Computed values

- CaCO3 in P-1: r2SCAN shifted to the HSE06 gap principal refractive index at 589 nm (axis inclined 31° to c) 1.52, 589 nm refractive index along an indicatrix axis inclined at 45° to b 1.70, 589 nm refractive index along an indicatrix axis inclined at 46° to b 1.71
- Rb2Ca(CO3)2 in R-3m: r2SCAN shifted to the HSE06 gap index of refraction at 589 nm for light polarized perpendicular to the c-axis 1.66, refractive index n in the crystallographic c direction at λ = 589 nm 1.51
- lead bismuth tantalum oxide (PbBi2Ta2O9) in Cmcm, orthorhombic: r2SCAN shifted to the HSE06 gap refractive index for 589 nm light polarised parallel to the a-axis 2.35, refractive index n along [010] at λ = 589 nm 2.43, refractive index n in the crystallographic c direction at λ = 589 nm 2.39
- CsHS3 in P21, monoclinic: r2SCAN+rVV10 shifted to the HSE06 gap principal refractive index at 589 nm (axis inclined 7° to c) 1.95, refractive index n along [010] at λ = 589 nm 2.04, index of refraction at 589 nm approximately perpendicular to the bc-plane 2.11
- lead magnesium selenide (Pb4MgSe5) in R-3m, rhombohedral: r2SCAN shifted to the HSE06 gap with spin–orbit coupling index of refraction at 589 nm for light polarized perpendicular to the c-axis 4.82, refractive index n in the crystallographic c direction at λ = 589 nm 5.31
- Cs3TbAc2Se6 in C2/m: r2SCAN+rVV10 shifted to the HSE06 gap refractive index along c* at a wavelength of 589 nm 2.26, refractive index n along [010] at λ = 589 nm 2.35, refractive index for 589 nm light polarised parallel to the a-axis 2.35
- FrAtBr2 in R-3m, rhombohedral: r2SCAN shifted to the HSE06 gap with spin–orbit coupling index of refraction at 589 nm for light polarized perpendicular to the c-axis 1.84, refractive index n in the crystallographic c direction at λ = 589 nm 2.63
- C3H10ClNO3 in P212121: r2SCAN+rVV10 shifted to the HSE06 gap refractive index for 589 nm light polarised parallel to the a-axis 1.53, refractive index n along [010] at λ = 589 nm 1.57, refractive index n in the crystallographic c direction at λ = 589 nm 1.52
- Rb2ThI2Cl4 in I4/mmm, tetragonal: r2SCAN+rVV10 shifted to the HSE06 gap index of refraction at 589 nm for light polarized perpendicular to the c-axis 1.80, refractive index n in the crystallographic c direction at λ = 589 nm 1.87
- maricite-type sodium iron(II) phosphate: r2SCAN+U shifted to the HSE06 gap refractive index for 589 nm light polarised parallel to the a-axis 1.70, refractive index n along [010] at λ = 589 nm 1.71, refractive index n in the crystallographic c direction at λ = 589 nm 1.71; vs experiment: refractive index = 1.695 (maricite, at 589 nm)
- lithium cerium manganese sulfide (Li2CeMnS4) in Imma, orthorhombic: r2SCAN shifted to the HSE06 gap refractive index for 589 nm light polarised parallel to the a-axis 2.80, refractive index n along [010] at λ = 589 nm 2.48, refractive index n in the crystallographic c direction at λ = 589 nm 3.20
- VSe4Br in C2/c, monoclinic: r2SCAN+rVV10 shifted to the HSE06 gap principal refractive index at 589 nm (axis inclined 3° to c) 2.52, refractive index n along [010] at λ = 589 nm 3.37, index of refraction at 589 nm approximately perpendicular to the bc-plane 4.38
- CuAsF5 in C2/c: r2SCAN+rVV10 shifted to the HSE06 gap refractive index n along [010] at λ = 589 nm 1.51, real part of the refractive index at 589 nm with the electric field 11° off the a axis 1.61, principal refractive index at 589 nm (axis inclined 21° to c) 1.69
- RbZnI3 in Cmc21: r2SCAN+rVV10 shifted to the HSE06 gap refractive index for 589 nm light polarised parallel to the a-axis 2.05, refractive index n along [010] at λ = 589 nm 1.97, refractive index n in the crystallographic c direction at λ = 589 nm 1.98
- C13H10BrN5O8 in P1, triclinic: r2SCAN+rVV10 shifted to the HSE06 gap real part of the refractive index at 589 nm with the electric field 49° off the a axis 1.54, 589 nm refractive index along an indicatrix axis inclined at 35° to b 2.15, principal refractive index at 589 nm (axis inclined 47° to c) 2.32
- LaCuO3 in P21/c: r2SCAN shifted to the HSE06 gap principal refractive index at 589 nm (axis inclined 6° to c) 2.16, refractive index n along [010] at λ = 589 nm 2.44, index of refraction at 589 nm approximately perpendicular to the bc-plane 2.64
- Sb2Te3 in C2/m: r2SCAN+rVV10 shifted to the HSE06 gap refractive index n along [010] at λ = 589 nm 5.23, principal refractive index at 589 nm (axis inclined 22° to c) 5.18, real part of the refractive index at 589 nm with the electric field 28° off the a axis 6.44; vs experiment: Sb2Te3 (trigonal, R-3m): refractive index = 9
- Ag2HgSiSeS3 in Cm, monoclinic: r2SCAN shifted to the HSE06 gap refractive index n along [010] at λ = 589 nm 2.78, principal refractive index at 589 nm (axis inclined 58° to c) 2.87, real part of the refractive index at 589 nm with the electric field 24° off the a axis 2.94
- C10H9NO2Se in P-1, triclinic: r2SCAN+rVV10 shifted to the HSE06 gap 589 nm refractive index along an indicatrix axis inclined at 32° to b 1.59, real part of the refractive index at 589 nm with the electric field 22° off the a axis 2.06, principal refractive index at 589 nm (axis inclined 55° to c) 2.15
- Fe2Al9Si4O24 in C2/m, monoclinic: r2SCAN+U shifted to the HSE06 gap principal refractive index at 589 nm (axis inclined 43° to c) 1.66, refractive index n along [010] at λ = 589 nm 1.76, real part of the refractive index at 589 nm with the electric field 43° off the a axis 1.82
- K6Pd3Br4Cl8 in Amm2, orthorhombic: r2SCAN+rVV10 shifted to the HSE06 gap refractive index for 589 nm light polarised parallel to the a-axis 1.65, refractive index n along [010] at λ = 589 nm 1.89, refractive index n in the crystallographic c direction at λ = 589 nm 1.96
- cesium indium bismuth oxide (Cs2In2Bi2O) in C2/m, monoclinic: r2SCAN shifted to the HSE06 gap with spin–orbit coupling refractive index n along [010] at λ = 589 nm 3.41, refractive index at 589 nm normal to the bc plane 2.89, refractive index n in the crystallographic c direction at λ = 589 nm 3.23
- C6H9CdCl2N3S in P-1, triclinic: r2SCAN+rVV10 shifted to the HSE06 gap index of refraction at 589 nm approximately perpendicular to the bc-plane 1.66, 589 nm refractive index along an indicatrix axis inclined at 23° to b 1.92, principal refractive index at 589 nm (axis inclined 24° to c) 1.94
- K2Mo3As4O20 in C2/c, monoclinic: r2SCAN shifted to the HSE06 gap refractive index n along [010] at λ = 589 nm 1.82, refractive index for 589 nm light polarised parallel to the a-axis 1.84, refractive index along c* at a wavelength of 589 nm 1.97